Calculated properties

gas-phase reaction SiF(CH3)3 → SiF(CH2)(CH3)2 + H by PBE0-D3(BJ) (remark: not checked against measurements) -> reaction enthalpy at 298 K 413.5 kJ/mol, reaction entropy at 298 K and 1 bar 135 J/(mol K)
Gd-doped polar orthorhombic Hf0.5Zr0.5O2 (Pca2₁) with Gd on 6.25% of cation sites and charge-compensating vacancies on 1.56% of O sites, (111) film, -1% biaxial strain, Hf15Zr15Gd2O63 SQS cell, single domain, axis 1 = long axis, axis 3 ∥ P (fluorite reference) by PBEsol (remark: not checked against measurements) -> elastic constant C11 378 GPa, elastic constant C22 375 GPa, elastic constant C33 368 GPa, elastic constant C23 130 GPa, elastic constant C13 127 GPa, elastic constant C12 159 GPa
tetragonal (P42/nmc) Hf0.5Zr0.5O2 co-doped with 9.38 at.% Y and 9.38 at.% P (cation basis), σ = 0, single SQS configuration, Hf13Zr13Y3P3O64 by PBEsol (remark: not checked against measurements; the tetragonal cell is distorted, and is tetragonal only on average) -> mean optical permittivity 5.01
N2O* → NO* + N* on Rh(111) by harmonic transition-state theory on rev-vdW-DF2 (remark: this method missed its lab check on barriers) -> log10 of the forward rate constant in s⁻¹ (200 °C) 10.7, log10 of the forward rate constant in s⁻¹ (300 °C) 11.1, log10 of the forward rate constant in s⁻¹ (400 °C) 11.3, log10 of the backward rate constant in s⁻¹ (300 °C, per site at unit coverages) -5.3, log10 of the reaction probability per collision from the gas (300 °C) -0.4
an isolated pair of neutral Ar and La atoms, lowest electronic state found, relative to the separate atoms by scalar-relativistic LDA (remark: not checked against measurements) -> interaction energy (2 Å apart) 4.240 eV, interaction energy (2.2 Å apart) 1.861 eV, interaction energy (2.4 Å apart) 0.701 eV, interaction energy (2.6 Å apart) 0.185 eV, interaction energy (2.8 Å apart) -0.003 eV, interaction energy (3 Å apart) -0.054 eV
α-cristobalite SiO2(101) with 4.9 single silanols per nm², surface O atom (bonded to H and Si, and to In of the adsorbate; donating an H bond to O; 0.1 Å below the adsorbate-free surface's top heavy atom) beside the adsorbed product of the step O-H* + InMe3 → O-InMe2* + CH4, coverage 0.61 per nm² by r²SCAN on r²SCAN+rVV10 geometries (remark: the product may have lower forms) -> Bader charge of O (ground state) -1.47 e, Bader charge of O (with the core hole, counting its charge) -0.90 e
rearranged form of bare β-Ga2O3(010), after replacing 10.2 O per nm² by S, reaction O(surface) + H2S(g) → S(surface) + H2O(g), surface unit cell of 1.37 nm² by HSE06//r²SCAN+rVV10 (remark: not checked against measurements; a rebuilt layer, which a real surface needn't reach) -> mean reaction energy (from zero up to this coverage) -0.58 eV, mean reaction energy (from 7.3 per nm² up to this coverage) 0.01 eV
the gas-phase dissociative ionization e⁻ + SnCl4(thf) → SnCl3(thf)⁺ + Cl + 2 e⁻, thf: tetrahydrofuran by B2GP-PLYP-D3(BJ)//ωB97X-D3(BJ) (remark: not checked against measurements) -> thermochemical threshold energy at 0 K 10.10 eV
a vacancy of Ta in amorphous Ta50C25N25, mean over sites by r2SCAN (remark: not checked against measurements; a learned potential made the glass; sites were chosen for an easy hop of the host's atom) -> formation energy (against bulk Ta) 2.70 eV
amorphous Al2O3 with 7.2 OH per nm², reaction O-H* + BCl3 → O-BCl2* + HCl, 1.11 nm² cell, gas at 10 Pa by transition-state theory on HSE06-D3(BJ)//r²SCAN+rVV10 (remark: r2SCAN+rVV10 missed its lab check on sticking probabilities; a lower path may exist; includes a surface proton's move; one patch of a glass that a learned potential made; other bonds change too; the saddle may be that of another motion; the slab has a lower form; with estimated vibrations) -> Arrhenius activation energy of the reaction from the adsorbed state (250 °C) 0.66 eV, log10 of the rate constant of the reaction from the adsorbed state in s⁻¹ (250 °C) 7.1
bare NiAl (110) substrate, I atom (bonded to Si; one of 3 alike) of intact adsorbed SiI4, at a coverage of 1.08/nm² by r²SCAN ΔSCF on r²SCAN+rVV10 geometries (remark: its lab check passed, but had no case like this; at best metastable, as a reacted form is lower) -> core-level I 3d5/2 binding energy (from the Fermi level, calibrated to one measured line) 620.00 eV
Ba5Ga5Sn (space group P-6m2), r2SCAN structure by r²SCAN+SOC -> mean Fermi velocity 4.74 ×10⁵ m/s
gas-phase dissociative ionization e⁻ + SiF(OMe)3 → SiF(OMe)2⁺ + OCH3 + 2 e⁻ by B2GP-PLYP-D3(BJ)//ωB97X-D3(BJ) (remark: not checked against measurements) -> thermochemical threshold energy at 0 K 12.12 eV
buckled-dimer p(2×2) phase of the clean (100) face of silicon, BCl3 adsorbed, 1.18 nm² surface unit cell by rev-vdW-DF2//r²SCAN+rVV10 (remark: this method missed its lab check on desorption) -> molecular adsorption energy (negative if bound) -0.99 eV
O-site F dopant in amorphous InGaZnO (In/Ga/Zn = 5/1/3), O site originally coordinated by Zn (2.10 Å) and three In (2.10, 2.12 and 2.33 Å) by HSE06 (remark: a learned potential made the glass; not checked against measurements; one site in one model; the ion has left its site, so it's more like an interstitial near a neutral vacancy) -> transition level below conduction band (+1/-1) -0.81 eV
addition RuO4(g) + BH3(g) → RuH(O)3(BH2O)(g) by ωB97M-V//ωB97X-D3(BJ) (remark: not checked against measurements; a species has a lower, rearranged form) -> reaction enthalpy at 298 K -86.0 kJ/mol, Gibbs energy of reaction at 100 °C and 1 bar -40.5 kJ/mol, Gibbs energy of reaction at 200 °C and 1 bar -28.1 kJ/mol, Gibbs energy of reaction at 300 °C and 1 bar -15.8 kJ/mol, Gibbs energy of reaction at 400 °C and 1 bar -3.6 kJ/mol